Calculated properties

Calculations on Mg_i in amorphous GeO₂ (total cell charge 0, mean over cells of the lowest-energy site) with r²SCAN+rVV10 on r²SCAN geometries (remark: not checked against measurements; a learned potential made the glass) yield a solution energy referenced to bulk Mg of -3.34 eV and a solution energy (atomic Mg reference) of -5.16 eV. With HSE06, we obtain for interstitial H in non-crystalline In-Zn oxide of metal ratio In:Zn = 1:2 (156-atom model no. 2, EF = E_CBM, chemical potential from ½H₂) (remark: a learned potential made the glass; not checked against measurements; corrected for the glass's own relaxation) a formation energy of the most favorable site in the +1 charge state of -1.53 eV. With PBE0-D3(BJ), we obtain for the gas-phase reaction GeH3(iPr) → GeH2 + C3H8 (remark: not checked against measurements) a reaction enthalpy at 298 K of 138.4 kJ mol⁻¹ and a reaction entropy ΔSr (298 K, 1 bar) of 150 J/(mol K). Calculations on the gas-phase electron–RuF(CO)₂ collision process yielding the Ru(CO)₂⁺ fragment ion, a neutral F atom and 2 free electrons with B2GP-PLYP-D3(BJ)//ωB97X-D3(BJ) (remark: not checked against measurements) yield a minimum energy thermochemically required for the reaction at 0 K of 12.39 eV.